Simulation summary

Fe3Co2Ir3 [Pmmm]
functional: r2SCAN
average QTAIM charge of Fe: 0.63 e
average QTAIM charge of Co: 0.20 e
average QTAIM charge of Ir: -0.76 e

ZnSc5Se4 [I4/m]
functional: r2SCAN
average QTAIM charge of Zn: -1.86 e
average QTAIM charge of Sc: 1.57 e
average QTAIM charge of Se: -1.50 e

Ti5TaO12 [C2/m]
functional: r2SCAN+U
average QTAIM charge of Ti: 2.36 e
average QTAIM charge of Ta: 3.05 e
average QTAIM charge of O: -1.24 e

Y6ScS8 [Fm-3m]
functional: r2SCAN
average QTAIM charge of Y: 1.81 e
average QTAIM charge of Sc: 1.74 e
average QTAIM charge of S: -1.58 e